Calculated properties

the aqueous half-reaction [Cu(C7H5O2)(H2O)5]⁺ + e⁻ ⇌ [Cu(C7H5O2)(H2O)] + 4 H2O, ligand, in any protonation state: benzoate | r2SCAN-D4/SMD//B3LYP-D4 with 12 explicit outer waters (remark: the method's mean absolute error on like measurements is 0.30 V) | standard reduction potential vs. SHE: -0.19 V
dmap adsorbed on Al-terminated θ-CuAl2(001) precovered with 2.7 dmap per nm², 1.83 nm² cell, dmap: 1-dimethylamino-2-propoxide | RPBE//rev-vdW-DF2 (remark: the same calculation in rev-vdW-DF2 missed its lab check on clean surfaces; the surface itself rearranges; the layer rearranges into a higher form than its reference, and a lower one may exist; the search may have missed a lower arrangement of the layer) | ΔE_f [CH4(g)/H2O(g)/NH3(g)/H2(g) reference]: 7.07 eV
the gas-phase dissociation CoF2(OH) → CoF2 + OH | ωB97M-V//ωB97X-D3(BJ) (remark: not checked against measurements) | bond cleavage energy at 0 K: 2.00 eV
breakup of the free negative ion RuOF3⁻ into RuF3⁻ and O fragments | ωB97M-V//ωB97X-D3(BJ) (remark: not checked against measurements; a ground state's spin is unsure) | dissociation energy (T = 0 K): 4.44 eV
Si(110) bearing one H per top Si atom, following adsorption of 9.6 H per nm², 1.25 nm² cell | r2SCAN+rVV10 (remark: a rebuilt layer, which a real surface needn't reach; from a provisional projection) | mean Si–Si back-bond ICOHP before modification (intact bonds, lifted surface Si bonded to 1 added H): -5.58 eV | average ICOHP of the intact back bonds to Si after modification, for a lifted surface Si atom bonded to 1 added H: -5.59 eV
Al(C2H5)2Cp adsorbed on Al-terminated RuAl(100) | rev-vdW-DF2 | shortest aluminum-aluminum bond from adsorbate to surface: 2.50 Å | d(Al_ads–Ru_surf), shortest: 2.74 Å | d(C_ads–Al_surf), shortest: 2.11 Å | length of the longest Al-C bond within the adsorbed species: 2.34 Å | max. C-C bond length (adsorbate): 1.58 Å
V_O near an interface of Hf0.5Zr0.5O2/SiO2/Si(001), 0.9 Å into the amorphous Hf0.5Zr0.5O2 from interface 3, the second interface of SiO2 with Hf0.5Zr0.5O2, at a site bonded to 1 Si + 2 Zr | HISS (remark: one site in one model; the glass itself may hold the carrier; includes a wider rearrangement of the stack; not converged with the cell's size; a lower structure may be missing; the same calculation in HSE06 missed its lab check) | trap energy E_T − E_V for the +2/0 transition, referenced to the Si valence band: 0.86 eV
bare Ru(0001), band of the symmetric Ru-C stretch of CH3 bonded to three Ru (mixed with the skeletal bend at Ru bonded to C and 9 Ru; one mode per cell) at the reacting site before the step Me* + H* → CH4 (earlier: CH4 dissociates at a bond to H), 1.0 nm² cell | r2SCAN+rVV10 (remark: not checked against measurements) | IR intensity per cell with the field normal to the surface: 0.5 km/mol
hydrogenated amorphous silicon-carbon alloy (a-SiC:H) with 42 at.% H (model composition Si40C44H60), reaction Si-CH3 + HF → Si-F + CH4 of one molecule with one Si-CH3 bond, at one 1.88 Å bond picked for a low transition state, with the attacked Si bonded to 2 C and 2 Si, and the leaving C to 3 H and 1 Si at angles of 108°, 109° and 114° to the bond, at the transition state | r2SCAN+rVV10 (remark: the glass is a bond-switching model) | imaginary frequency ν‡ with the rest of the glass network frozen: 755 cm^-1 | Si(attacked)–C(leaving) distance: 2.18 Å | distance between the attacked Si and the F of the molecule: 2.20 Å | r(F_mol···H_transferred): 1.24 Å | d(C_leaving–H_transferred): 1.31 Å
polar o-phase of ZrO2 (Pca2_1) with Si substituting 3.12% of the cations and 1.56% of the O sites left vacant without charge compensation, stress-free, one quasi-random Zr31SiO63 cell | DFT-PBEsol (remark: not checked against measurements) | a-axis lattice parameter: 5.254 Å | lattice parameter b: 5.036 Å | c: 5.041 Å
Co(CH3N(CH2)CH2CH2N(CH3)CH3)* → Co* + CH3N(CH2)CH2CH2N(CH3)CH3* on CoAl(110) (mixed Al/Co termination) | rev-vdW-DF2 (remark: this method puts whole depositions too far uphill; the program warned about an electronic state) | reaction energy with each species adsorbed separately: 0.44 eV
an O vacancy near the interface of amorphous HfO2 on amorphous InGa3Zn2O8, 1.4 Å into the amorphous InGa3Zn2O8 from interface 1 | HISS (remark: one site in one model; shallow levels aren't counted; includes a wider rearrangement of the stack; a lower structure may be missing) | energetically favored charge state with the Fermi level at the top of the valence band of amorphous InGa3Zn2O8: 2 e | stable charge state with the Fermi level at the conduction band minimum of a-InGa3Zn2O8: 0.00 e
underdense amorphous InGaZnO4 of density 5.53 g/cm³, O atom (bonded to 2 Ga and 1 Zn; 2.84 Å from the defect) at an O vacancy (charge +2; the missing O was bonded to 2 In and 1 Ga; nearest metals In at 2.1 Å, In at 2.5 Å, Ga at 2.6 Å, Ga at 3.2 Å and Zn at 3.6 Å) | DFT-r2SCAN (remark: not checked against measurements; a learned potential made the glass; includes a lasting rearrangement of the glass; without the cell's charged background, about 0.2 eV higher per unit of positive charge; with the core hole its sign may differ) | initial-state O 1s core-level binding energy shift relative to the O average in the defect-free film: 0.08 eV | O 1s binding energy shift in the initial-state approximation, relative to the same atom without the defect: 0.33 eV
polar orthorhombic (Pca21) Hf0.5Zr0.5O2 with Ga on 6.25% of the cation sites and compensating vacancies on 1.56% of the O sites, (111) film at +2% biaxial strain, one quasi-random Hf15Zr15Ga2O63 cell, single domain, axis 1 the long one and 3 along the polarization as counted from fluorite | DFT-r2SCAN (remark: not checked against measurements) | C44: 71 GPa | C55: -84 GPa | C66: 79 GPa
the Si-rich antiphase boundary on (0 0 1) with displacement vector 1/3[0 0 -1] in C11b WSi2 | RPBE (remark: not checked against measurements) | specific energy of the antiphase boundary, referenced to an elemental silicon reservoir: 2.276 J m-2
GaN (wurtzite), Sc content 25% of all cation sites, adjacent basal planes filled in turn by Sc, stress-free, Ga36Sc12N48 cell, lowest unconstrained path found for polarization reversal in 48 formula units | r2SCAN+rVV10 (remark: not checked against measurements) | switching barrier E_b: 86.9 meV per formula unit